First-principles data

formula & symmetry & functional & theoretical band gap [eV] \\
\hline
Cd$_5$STe$_4$ & Cm, #8 & HSE06 hybrid DFT & 1.10 \\